Calculated properties

Formula  Symmetry  Case  Functional  Result  measured
Mo<sub>2</sub>Nb  P-3m1, no. 164  -  PET-OMAD-S (machine-learned potential)  formation energy -0.1 eV per atom  -
ZnTe  F-43m  -  PET-OMAD-S (machine-learned potential)  Poisson's ratio (Hill average) 0.293; longitudinal speed of sound in a polycrystal 3.753 km/s; transverse speed of sound in a polycrystal 2.031 km/s; elastic Debye temperature 222.2 K  Poisson's ratio 0.3, longitudinal speed of sound 3.8 km/s (298 K), Debye temperature 225 K (cubic, single crystal)
B<sub>2</sub>PSb  R3m, no. 160  -3% axial strain in the [0001] direction  PBE+D3  volume 14 Å³ per atom  -
3C-silicon carbide  F-43m, no. 216  -1% axial strain in the [001] direction  PBEsol  mean electron effective mass 0.29 electron masses  unstrained SiC (zincblende, F-43m): electron mass 0.31 m_e